When triclinic C3F6 [P-1, no. 2] (external pressure of 2 GPa) is calculated with r2SCAN+D3(BJ), the maximum first-shell F–neighbour separation r_max is 1.347 Å and the relative volume change is -11.37 %. We ran r2SCAN+D3(BJ) on triclinic ZnAs2F12 [P-1, no. 2] and found that its maximum first-shell F–neighbour separation r_max is 2.035 Å.